{"compound": "amorphous In-Zn-O with In:Zn = 1:5", "system": "Zn atom (bonded to 4 O; 3.53 Å from the defect) at interstitial H (charge +1; as a hydroxyl; nearest metals Zn at 2.5 Å, Zn at 2.5 Å, Zn at 2.6 Å, Zn at 2.7 Å and Zn at 2.8 Å)", "method": "LAK on r2SCAN geometries", "remark": "such values missed their lab check; a learned potential made the glass; includes a lasting rearrangement of the glass", "quadrupole coupling C_Q of ⁶⁷Zn [MHz]": 29.8}
{"compound": "amorphous In-Zn oxide (In:Zn = 1:3)", "system": "Zn atom (with a share of the trapped electrons; neighbours O at 2.01, 2.05 and 2.05 Å; nearest metal Zn at 2.45 Å; 4.82 Å from the defect) at interstitial H (charge -1; as a hydroxyl; nearest metals Zn at 2.3 Å, Zn at 2.5 Å, Zn at 2.6 Å, In at 2.7 Å and Zn at 3.0 Å)", "method": "DFT-r2SCAN", "remark": "such values missed their lab check; a learned potential made the glass; it may ionize in a larger cell; metals trap two of the electrons, and in HSE06 such forms are almost never as stable as charge +1", "quadrupole coupling C_Q of ⁶⁷Zn [MHz]": -10.6, "field-gradient asymmetry η": 0.27}
{"compound": "amorphous indium gallium zinc oxide with an atomic ratio of In:Ga:Zn = 2:1:1", "system": "Zn atom (bonded to 4 O; 3.53 Å from the defect) at interstitial H (charge +1; as a hydroxyl; nearest metals Zn at 2.4 Å, In at 2.6 Å, Zn at 2.6 Å, Ga at 2.7 Å and In at 2.8 Å)", "method": "LAK on r2SCAN geometries", "remark": "such values missed their lab check; a learned potential made the glass; includes a lasting rearrangement of the glass", "quadrupole coupling C_Q of ⁶⁷Zn [MHz]": -14.0}
{"compound": "amorphous InGaZnO4 (cooled at 270 K/ps)", "system": "Zn atom (with a share of the trapped electrons; neighbours O at 1.91, 2.00 and 2.36 Å; nearest metal Zn at 2.50 Å; 1.67 Å from the defect) at an O vacancy holding one H (charge -1; as H on metal; the missing O was bonded to 1 In, 1 Ga and 2 Zn; nearest metals Zn at 1.7 Å, Zn at 1.8 Å, Ga at 1.8 Å, In at 2.6 Å and Zn at 3.3 Å)", "method": "LAK on r2SCAN geometries", "remark": "such values missed their lab check; a learned potential made the glass; it may ionize in a larger cell; metals trap two of the electrons, and in HSE06 such forms are almost never as stable as charge +1", "quadrupole coupling C_Q of ⁶⁷Zn [MHz]": 33.3, "field-gradient asymmetry η": 0.77}
{"compound": "amorphous indium gallium zinc oxide with an atomic ratio of In:Ga:Zn = 1:3:6", "system": "Zn atom (bonded to 4 O; 3.68 Å from the defect) (the lower in coupling of 2 such) at an O vacancy holding one H (charge -1; as H on metal; the missing O was bonded to 1 Ga and 3 Zn; nearest metals Zn at 1.4 Å, Zn at 1.4 Å, Zn at 1.6 Å, Zn at 3.4 Å and Zn at 3.4 Å)", "method": "LAK on r2SCAN geometries", "remark": "such values missed their lab check; a learned potential made the glass; metals trap two of the electrons, and in HSE06 such forms are almost never as stable as charge +1", "quadrupole coupling C_Q of ⁶⁷Zn [MHz]": 19.9}
{"compound": "amorphous indium gallium zinc oxide with an atomic ratio of In:Ga:Zn = 2:1:2", "system": "Zn atom (bonded to 4 O; 3.87 Å from the defect) at interstitial H (charge +1; as a hydroxyl; nearest metals In at 2.5 Å, Ga at 2.7 Å, In at 2.7 Å, In at 2.9 Å and Ga at 2.9 Å)", "method": "DFT-r2SCAN", "remark": "such values missed their lab check; a learned potential made the glass", "quadrupole coupling C_Q of ⁶⁷Zn [MHz]": 14.9, "field-gradient asymmetry η": 0.86}
{"compound": "amorphous indium gallium zinc oxide with an atomic ratio of In:Ga:Zn = 4:2:3", "system": "Zn atom (bonded to 5 O; to 4 O without the defect; 2.46 Å from the defect) at interstitial H (charge -1; as a hydroxyl; nearest metals Ga at 2.3 Å, Zn at 2.5 Å, Zn at 2.5 Å, Zn at 2.5 Å and Ga at 2.6 Å)", "method": "DFT-r2SCAN", "remark": "such values missed their lab check; a learned potential made the glass; it may ionize in a larger cell; metals trap two of the electrons, and in HSE06 such forms are almost never as stable as charge +1", "quadrupole coupling C_Q of ⁶⁷Zn [MHz]": -14.3, "field-gradient asymmetry η": 0.84}
{"compound": "amorphous indium gallium zinc oxide with an atomic ratio of In:Ga:Zn = 1:1:2", "system": "Zn atom (bonded to 4 O; 3.92 Å from the defect) at an O vacancy (charge 0; the missing O was bonded to 2 In and 2 Zn; nearest metals Zn at 1.7 Å, In at 1.8 Å, In at 2.5 Å, Zn at 2.6 Å and Zn at 3.5 Å)", "method": "DFT-r2SCAN", "remark": "such values missed their lab check; a learned potential made the glass", "quadrupole coupling C_Q of ⁶⁷Zn [MHz]": 20.3, "field-gradient asymmetry η": 0.13}